A15 V<sub>3</sub>Si (Pm-3n, cubic) was studied in DFT (LDA), where its electronic density of states near the Fermi level (within about 0.2 eV) equals 1.474 states/eV per atom.